Calculated properties

Compound  Space group  System  Functional  Remark  E$_{f}$ [eV]
PtPdSi (platinum palladium silicide)  Pnma  neutral silicon vacancy (V$_{Si}$), 24-atom simulation cell, with respect to the elemental phases  rMS-RPBEl  doubtful: it includes the strain energy of another functional's geometry  2.94
Hf-Pd-Zn compound HfPd$_{6}$Zn$_{5}$  Cmmm  neutral zinc-on-palladium antisite (Zn$_{Pd}$) (next to 2 Hf, 4 Pd and 6 Zn), 36-atom simulation cell, with respect to the elemental phases  r2SCAN  -  1.51
ordered Sn$_{0.5}$Ge$_{0.5}$  Cm  neutral lithium interstitial (Li$_{i}$), 36-atom host supercell, Sn-rich regime  r2SCAN  -  -0.29
Al$_{3}$B$_{2}$As$_{5}$  Cm  neutral arsenic vacancy (V$_{As}$) (next to 1 B), 30-atom simulation cell, with respect to the elemental phases  PBEsol  -  3.05
Sc-Ru-Ir-Al compound Sc$_{3}$Ru$_{2}$IrAl$_{3}$  P-62m  neutral scandium vacancy (V$_{Sc}$), 27-atom simulation cell, with respect to the elemental phases  rSCAN  doubtful: it includes the strain energy of another functional's geometry  3.61
huntite-type TmAl$_{3}$B$_{4}$O$_{12}$  -  neutral boron vacancy (V$_{B}$) (site 1 of 2), 40-atom simulation cell, with respect to the elemental phases  MACE-MPA-0 (machine-learned potential)  -  10.82
Ti-Cu-Zn compound Ti$_{3}$CuZn$_{2}$  P4/mmm  neutral hydrogen interstitial (H$_{i}$), 24-atom simulation cell, with respect to the elemental phases  PBEsol  -  -0.61
Pd$_{3}$Ni$_{3}$Ge$_{2}$Si  P31m  neutral nitrogen interstitial (N$_{i}$), 27-atom simulation cell, with respect to the elemental phases  r²SCAN+rVV10  -  3.34
Ti-Mo-Co compound Ti$_{5}$MoCo$_{4}$  P4/mmm  neutral titanium vacancy (V$_{Ti}$) (site 2 of 3), 40-atom simulation cell, with respect to the elemental phases  BEEF-vdW  -  2.53
Mg2Pt5Sb  Pbam  neutral Pt vacancy (site 2 of 3), 32-atom cell, from the pure elements  r2SCAN  -  1.01
Mg$_{2}$CuInSe$_{4}$ (magnesium copper indium selenide)  Cm  neutral selenium vacancy (V$_{Se}$) (next to 1 In and 3 Mg), 32-atom simulation cell, with respect to the elemental phases  PBEsol  -  3.01
Ca5SbP2  I4/mcm  neutral Ca vacancy (3-fold site), 32-atom cell, from the pure elements  r2SCAN  -  1.97
Ca-Pd-Sn compound Ca$_{3}$Pd$_{2}$Sn$_{3}$  P-1  neutral tin vacancy (V$_{Sn}$) (3-fold site), 32-atom simulation cell, with respect to the elemental phases  vdW-DF3-opt2  doubtful: it includes the strain energy of another functional's geometry  2.26
Hf4Mn  I4/m  neutral C interstitial, 25-atom cell, Hf-rich  MS0  doubtful: it includes the strain energy of another functional's geometry  -1.25
ordered In$_{0.75}$Ga$_{0.25}$Te$_{0.75}$S$_{0.25}$  Cm  neutral gallium-on-sulfur antisite (Ga$_{S}$), 32-atom simulation cell, with respect to the elemental phases  PBEsol  -  1.52
Ga7PSb6  P1  neutral Ga vacancy (site 6 of 7), 28-atom cell, from the pure elements  MACE-MPA-0 (machine-learned potential)  -  1.33
Nb$_{4}$B$_{2}$SnS  P-6m2  neutral sulfur vacancy (V$_{S}$), 32-atom simulation cell, with respect to the elemental phases  r2SCAN  -  3.94
In3AlP3As  Cm  neutral F interstitial, 32-atom cell, from the pure elements  optPBE-vdW  doubtful: it includes the strain energy of another functional's geometry  -2.46
Ba$_{2}$PdSe (barium palladium selenide)  R-3m  neutral palladium vacancy (V$_{Pd}$), 28-atom simulation cell, with respect to the elemental phases  SevenNet-l3i5 (machine-learned potential)  -  0.17
Ba-Ir-Sn compound BaIr$_{2}$Sn$_{2}$  I4/mmm  neutral tin vacancy (V$_{Sn}$), 25-atom simulation cell, with respect to the elemental phases  r2SCAN  -  2.71
Sr2Pd4SnSb3  P-4m2  neutral Sr interstitial, 30-atom cell, from the pure elements  PBEsol  -  2.32
LiLa2RuO6  P21/c  neutral H interstitial, 40-atom cell, from the pure elements  r²SCAN+D3(BJ)  not the ground state; doubtful: it includes the strain energy of another functional's geometry  -0.08
Zr$_{3}$PdNi$_{3}$As$_{4}$ (zirconium palladium nickel arsenide)  Pm  neutral arsenic vacancy (V$_{As}$) (next to 2 Ni, 2 Pd and 3 Zr), 33-atom simulation cell, with respect to the elemental phases  PBEsol  -  3.21
NbW3Si8  P4/mmm  neutral W vacancy (site 2 of 2), 48-atom cell, from the pure elements  r2SCAN  -  3.88